Task: estimate the r2SCAN result for an O vacancy with one H 4.1 Å away (charge 0; as H on metal; the missing O was bonded to 1 In, 1 Ga and 1 Zn; the metals nearest to the vacant site are In at 2.2 Å, Zn at 2.3 Å, In at 2.5 Å, Zn at 2.5 Å and Zn at 3.2 Å) in amorphous InGaZnO4 (cooled at 3 K/ps) (remark: not checked against measurements; a learned potential made the glass; the structure isn't a minimum in HSE06; it may ionize in a larger cell; this form is never the stable one in HSE06).
Answer: square root of the second central moment of the full EPR spectrum due to In, Ga and H hyperfine interactions 241.1 mT, rms width of the whole ESR spectrum from In, Ga and H hyperfine coupling with the dominant nucleus omitted 75.6 mT and spin participation number divided by the number of atoms in the cell (N ≈ 170) 0.090